First-principles data

Calculations on Nb5VRh2 (P-4m2) with r2SCAN + spin-orbit coupling yield a magnetic anisotropy constant K of -0.092 MJ/m³ and a magnetic anisotropy ΔE of -0.076 meV per magnetic atom.

Calculations on CaScPd2As2 (P63/mmc) with r2SCAN meta-GGA yield a mean Bader charge on calcium atoms of 1.44 e, a mean Bader charge on scandium atoms of 1.64 e, a mean Bader charge on palladium atoms of -0.69 e and a mean Bader charge on arsenic atoms of -0.85 e.

With r2SCAN meta-GGA, we obtain for Cu<sub>3</sub>Ag (C2/c, no. 15) a spectral width of the indefinite-permittivity range of 0.00 eV and an average interband ε₂ between 800 and 2500 nm of 3.6.

With r2SCAN shifted to the HSE06 gap, we obtain for SrScPO (Pmc2<sub>1</sub>, no. 26) a refractive index along the a axis at 589 nm of 2.89, a real part of the refractive index for E ∥ b at 589 nm of 2.46 and a refractive index n<sub>c</sub> at 589 nm of 2.47.

With r2SCAN meta-GGA, we obtain for Y2AuGe (P21/m) an interband contribution to ε<sub>2</sub> at 3 eV of 8.8 and an interband contribution to ε<sub>2</sub> at 5 eV of 9.1.

Calculations on PdPt<sub>3</sub>S<sub>4</sub> (P4<sub>2</sub>/m, no. 84) with r2SCAN shifted to the HSE06 gap yield a static refractive index n(0) of 3.68, a high-frequency dielectric constant ε<sub>∞</sub> of 13.6, a 589 nm refractive index of 4.62, a static electronic birefringence of 0.098, a double refraction for 589 nm light of 0.634 and an E<sub>onset</sub> (direct absorption, α = 1/μm) of 1.39 eV.

Calculations on monoclinic K₂Ag₂UTe₄ (C2/m) with r2SCAN+rVV10 yield a NN Ag–Te separation of 2.80 angstrom, a NN U–Te separation of 3.08 angstrom and a NN K–Te separation of 3.50 angstrom.

Calculations on MgCO<sub>3</sub> (Pnma, no. 62) with HSE06 hybrid DFT yield a theoretical smallest valence-to-conduction band separation at the same k-point of 6.77 eV and a theoretical fundamental gap including spin–orbit effects of 6.74 eV.

Calculations on Ba<sub>2</sub>Pt<sub>3</sub>AgSn<sub>4</sub> (P-4m2, no. 115) with r2SCAN meta-GGA yield a cell volume per atom of 24.7 Å^3/atom.

Calculations on PoO<sub>2</sub> (Fm-3m, no. 225) with HSE06 hybrid DFT yield a theoretical VBM–CBM gap of 2.58 eV.

Calculations on Ta2Nb4Si3C3 (C2/c) with r2SCAN meta-GGA yield a Ta 5d orbital occupancy per atom of 4.0, a centre of gravity of the occupied Ta 5d states with respect to the Fermi energy of -3.71 eV, a Nb 4d orbital occupancy per atom of 4.2, a centre of gravity of the occupied Nb 4d states with respect to the Fermi energy of -3.50 eV, a Si 3p orbital occupancy per atom of 2.8 and a centre of gravity of the occupied Si 3p states with respect to the Fermi energy of -3.42 eV.

Calculations on ThCN (C2/m, no. 12) with r2SCAN meta-GGA yield an energy separation ΔE to the next valence band of 1.10 eV.